First-principles data

We ran PBEsol on La3Mg2N4 in R-3m and found that its net magnetization is 0.00 μ_B/atom. When π-terbium orthoborate in #15 is calculated with a learned potential, quasi-harmonic to first order, on a structure that the potential relaxed and DFT didn't, the orientationally averaged coefficient of linear thermal expansion α at 300 K from a machine-learned interatomic potential is 6.2 10⁻⁶/K, the MLIP-predicted mean CLTE, 300 K to 1000 K is 7.6 10⁻⁶/K, the Grüneisen parameter γ at 300 K (MLIP) is 1.31 and the thermal pressure coefficient at 300 K from a machine-learning potential is 3.11 MPa/K. We ran r2SCAN on the (010) surface of Ag2CdSiTe4 in Pmn21 and found that its ionization energy is 5.02 eV. We ran r2SCAN+rVV10 on cadmium indium tin phosphide (CdIn2SnP4) in #111 and found that its elastic shear modulus is 32 GPa and its elastic modulus is 84 GPa. We ran an index that was given by hand on gallium aluminum sulfide (GaAl3S6) in #1 (gap: HSE06, wavelength: 193, period: 100, width: 30, height: 150) (remark: with an index that was given by hand) and found that its polarization extinction ratio (PER) of the wire grid at 193 nm is 44.0 dB, its optical transmission through the wire-grid polarizer (WGP) at 193 nm is 27 %, its thin-film refractive index (n) at λ = 193 nm is 2.27 and its optical constant k of the film at 193 nm is 1.12. When intermetallic CaNb3In2 in #123 is calculated with r2SCAN, the net magnetization is 0.00 μ_B/atom. When Be2Si2C3 in #119 is calculated with DD-RSH-CAM, the offset of the lowest direct gap above the band gap calculated with DD-RSH-CAM is 0.92 eV. When a (0001)-oriented intermetallic GdFeNi4 surface in #191 is calculated with r2SCAN, the surface energy γ is 2.13 J m⁻². When magnesium antimonide (MgSb2) in #98 (temperature: 300) is calculated with r2SCAN+rVV10, the highest principal lattice thermal conductivity (LTC) at 300 K from an r2SCAN phonon BTE calculation is 4.25 W/m-K, the Tr(κL)/3 of the isotopically pure material at 300 K (BTE, r2SCAN functional) is 3.53 W/m-K, the four-phonon contribution to the total scattering rate of heat-carrying phonons at 300 K (BTE, r2SCAN) is 11.2 %, the phonon mean free path at 50% cumulative lattice thermal conductivity at 300 K (BTE, r2SCAN) is 53.0 nm, the r2SCAN phonon thermal conductivity in the a direction at 300 K from Boltzmann transport theory is 3.11 W/m-K and the κ_lat,b (300 K, BTE, r2SCAN) is 3.11 W/m-K. When LaC2 (lanthanum dicarbide) in #71 is calculated with r2SCAN, the elastic shear modulus is 43 GPa and the elastic modulus is 112 GPa. We ran r2SCAN on AgCuB2Se4 in I-4 and found that its heat of formation is -0.13 eV/atom. When LiNbO3-type nickel titanate is calculated with r2SCAN+U, the elastic shear modulus is 85 GPa and the elastic modulus is 223 GPa.